crystal	functional	breaking Mo-F bond distance at the TS [Å]	F-Si bond length in the transition state (forming bond) [Å]	imaginary frequency of the transition state (magnitude, rigid slab) [1/cm]	net Bader charge of the adsorbate at the transition state [e]	zero-point energy correction to the forward activation energy [eV]
MoF5* + SiI3* → MoF4* + SiFI3* step on the (110) surface of Mo5Si3 with Si termination	rev-vdW-DF2	2.03	2.28	147	-1.18	-0.04